{"compound": "clean Si(111)-2×2 with adatoms", "system": "reaction SiHCl3(g) → SiCl3* + H* (dissociative adsorption; SiCl3 goes to the Si rest atom and H to the Si adatom) at an adatom and the nearest rest atom (bare Si and bare Si), lateral cell size 1.54 nm²", "method": "r2SCAN+rVV10", "Δμz per cell at the TS relative to the surface before reaction (z along the outward normal) [e Å]": -0.69, "Hirshfeld (stockholder) charge of the reacting H atom in the transition structure [e]": -0.11, "change in the cell's outward dipole (with the products adsorbed, from the surface before the step) [e Å]": -0.05}